* layered hexagonal (held flat) ZnO with Mg on 4.17% of the cation sites, stress-free, one quasi-random Zn46Mg2O48 cell: DFT-LDA (remark: not checked against measurements) energy relative to the wurtzite phase 115.6 meV per formula unit
* zinc blende GaN with Ca on 12.5% of the cation sites and Si on 12.5% of the cation sites, stress-free, one quasi-random Ga36Ca6Si6N48 cell: DFT (r2SCAN) (remark: not checked against measurements) energy relative to the wurtzite phase -3.3 meV per formula unit
* rock salt Al0.67Sc0.33N with Ti on 6.25% of the cation sites and compensating vacancies on 2.08% of the cation sites, stress-free, one quasi-random Al28Sc16Ti3N48 cell: DFT (r2SCAN) (remark: the same calculation in r2SCAN+rVV10 missed its lab check) energy relative to the wurtzite phase 86.6 meV per formula unit
* layered hexagonal GaN (layers constrained to be planar) with 33.3% of all cations replaced by Sc, exclusively in alternate basal planes, fully relaxed Ga32Sc16N48 supercell: DFT-LDA (remark: not checked against measurements) energy relative to the wurtzite phase 197.8 meV per formula unit
* Mg+Si co-substituted rocksalt AlN (cation-site fractions: 16.7% Mg, 16.7% Si), fully relaxed Al32Mg8Si8N48 supercell, one special quasi-random structure: HSE06 on r2SCAN+rVV10 geometries (remark: the same calculation in r2SCAN+rVV10 missed its lab check) energy relative to the wurtzite phase 313.5 meV per formula unit
* layered hexagonal phase of Al0.83Sc0.17N with a lanthanum cation fraction of 8.33%, constrained to stay flat, fully relaxed Al36Sc8La4N48 supercell, one special quasi-random structure: DFT (PBEsol) (remark: not checked against measurements) energy relative to the wurtzite phase 162.6 meV per formula unit
* cubic zinc-blende GaN with 4.17% of the cations substituted by In, fully relaxed Ga46In2N48 supercell, one special quasi-random structure: HSE06 on r2SCAN+rVV10 geometries (remark: not checked against measurements) energy relative to the wurtzite phase 19.1 meV per formula unit
* zinc blende ZnO co-doped with 4.17% Li and 4.17% Ga on the cation sites, fully relaxed Zn44Li2Ga2O48 supercell, one special quasi-random structure: DFT-LDA (remark: not checked against measurements) energy relative to the wurtzite phase 20.9 meV per formula unit
* layered hexagonal AlN co-doped with 4.17 cat% Ca and 2.08 cat% Ta, held flat, fully relaxed Al45Ca2TaN48 supercell, one special quasi-random structure: DFT (PBEsol) (remark: not checked against measurements) energy relative to the wurtzite phase 162.9 meV per formula unit
* layered hexagonal (held flat) Al0.67Sc0.33N with La on 2.08% of the cation sites, stress-free, one quasi-random Al31Sc16LaN48 cell: DFT (r2SCAN) (remark: not checked against measurements) energy relative to the wurtzite phase 110.8 meV per formula unit
* Zn+Si co-substituted rocksalt GaN (cation-site fractions: 16.7% Zn, 16.7% Si), fully relaxed Ga32Zn8Si8N48 supercell, one special quasi-random structure: DFT-LDA (remark: the same calculation in r2SCAN+rVV10 missed its lab check) energy relative to the wurtzite phase 784.3 meV per formula unit
* layered hexagonal (held flat) Ga0.75Sc0.25N with In on 16.7% of the cation sites, stress-free, one quasi-random Ga28Sc12In8N48 cell: r2SCAN+rVV10 (remark: not checked against measurements) energy relative to the wurtzite phase 242.8 meV per formula unit
* NaCl-type GaN with Y substituting 33.3% of the cations, fully relaxed Ga32Y16N48 supercell, one special quasi-random structure: r2SCAN+rVV10 (remark: this method missed its lab check) energy relative to the wurtzite phase 403.4 meV per formula unit
* zinc blende AlN with Mg on 33.3% of the cation sites and Ta on 16.7% of the cation sites, stress-free, one quasi-random Al24Mg16Ta8N48 cell: DFT (r2SCAN) (remark: not checked against measurements) energy relative to the wurtzite phase 90.4 meV per formula unit
* cubic zinc-blende AlN with 33.3% of the cations substituted by Sc, fully relaxed Al32Sc16N48 supercell, one special quasi-random structure: HSE06 on r2SCAN+rVV10 geometries (remark: not checked against measurements) energy relative to the wurtzite phase 106.9 meV per formula unit
* layered hexagonal phase of AlN with an indium cation fraction of 41.7%, constrained to stay flat, fully relaxed Al28In20N48 supercell, one special quasi-random structure: DFT (PBEsol) (remark: not checked against measurements) energy relative to the wurtzite phase 321.3 meV per formula unit
* zinc blende GaN co-doped with 4.17% Ca and 4.17% Zr on the cation sites, fully relaxed Ga44Ca2Zr2N48 supercell, one special quasi-random structure: HSE06 on r2SCAN+rVV10 geometries (remark: not checked against measurements) energy relative to the wurtzite phase 40.0 meV per formula unit
* NaCl-type GaN with Sc substituting 25% of the cations, fully relaxed Ga36Sc12N48 supercell, one special quasi-random structure: DFT (PBEsol) (remark: the same calculation in r2SCAN+rVV10 missed its lab check) energy relative to the wurtzite phase 455.4 meV per formula unit
* rock salt Zn0.67Mg0.33O with Sn on 2.08% of the cation sites and compensating vacancies on 2.08% of the cation sites, stress-free, one quasi-random Zn30Mg16SnO48 cell: DFT (PBEsol) (remark: the same calculation in r2SCAN+rVV10 missed its lab check) energy relative to the wurtzite phase 33.1 meV per formula unit
* zinc blende AlN co-doped with 25% Mg and 25% Si on the cation sites, fully relaxed Al24Mg12Si12N48 supercell, one special quasi-random structure: DFT-LDA (remark: not checked against measurements) energy relative to the wurtzite phase 48.7 meV per formula unit
* rock salt ZnO with Ca on 33.3% of the cation sites, stress-free, one quasi-random Zn32Ca16O48 cell: HSE06 on r2SCAN+rVV10 geometries (remark: the same calculation in r2SCAN+rVV10 missed its lab check) energy relative to the wurtzite phase 109.1 meV per formula unit
* Mg+Hf co-substituted rocksalt GaN (cation-site fractions: 8.33% Mg, 8.33% Hf), fully relaxed Ga40Mg4Hf4N48 supercell, one special quasi-random structure: r2SCAN+rVV10 (remark: this method missed its lab check) energy relative to the wurtzite phase 622.6 meV per formula unit
* planar-constrained layered hexagonal phase of AlN with indium occupying entire c-axis columns at a cation fraction of 25%, fully relaxed Al36In12N48 supercell: DFT (r2SCAN) (remark: not checked against measurements) energy relative to the wurtzite phase 368.4 meV per formula unit
* rocksalt (RS) Al0.67Sc0.33N supercell with substitutional doping of 4.17 Mg per 100 cations and 4.17 O per 100 anions, fully relaxed Al30Sc16Mg2N46O2 supercell, one special quasi-random structure: HSE06 on r2SCAN+rVV10 geometries (remark: the same calculation in r2SCAN+rVV10 missed its lab check) energy relative to the wurtzite phase 103.5 meV per formula unit
* layered hexagonal phase of GaN with an erbium cation fraction of 16.7%, constrained to stay flat, fully relaxed Ga40Er8N48 supercell, one special quasi-random structure: HSE06 on r2SCAN+rVV10 geometries (remark: not checked against measurements) energy relative to the wurtzite phase 363.4 meV per formula unit
* layered hexagonal AlN co-doped with 16.7 cat% Ca and 8.33 cat% V, held flat, fully relaxed Al36Ca8V4N48 supercell, one special quasi-random structure: DFT-LDA (remark: not checked against measurements) energy relative to the wurtzite phase 172.5 meV per formula unit
* cubic zinc-blende Zn0.67Mg0.33O with 16.7% of the cations substituted by Be, fully relaxed Zn24Mg16Be8O48 supercell, one special quasi-random structure: DFT (PBEsol) (remark: not checked against measurements) energy relative to the wurtzite phase 22.2 meV per formula unit
* cubic zinc-blende AlN with 8.33% of the cations substituted by Gd, fully relaxed Al44Gd4N48 supercell, one special quasi-random structure: DFT (r2SCAN) (remark: not checked against measurements) energy relative to the wurtzite phase 56.2 meV per formula unit
* cubic zinc-blende Al0.75Sc0.25N with 50% of the cations substituted by Ga, fully relaxed Ga24Sc12Al12N48 supercell, one special quasi-random structure: HSE06 on r2SCAN+rVV10 geometries (remark: not checked against measurements) energy relative to the wurtzite phase 71.0 meV per formula unit
* Al0.67Sc0.33N in the sodium chloride structure with Mg occupying 18.8% of the cation positions and 6.25% of the N positions left vacant to balance the charge, fully relaxed Al23Sc16Mg9N45 supercell, one special quasi-random structure: DFT (r2SCAN) (remark: the same calculation in r2SCAN+rVV10 missed its lab check) energy relative to the wurtzite phase -24.6 meV per formula unit
* layered hexagonal phase of GaN with a lanthanum cation fraction of 16.7%, constrained to stay flat, fully relaxed Ga40La8N48 supercell, one special quasi-random structure: DFT (PBEsol) (remark: not checked against measurements) energy relative to the wurtzite phase 373.1 meV per formula unit
* cubic zinc-blende AlN with 16.7% of the cations substituted by In, fully relaxed Al40In8N48 supercell, one special quasi-random structure: r2SCAN+rVV10 (remark: not checked against measurements) energy relative to the wurtzite phase -13.2 meV per formula unit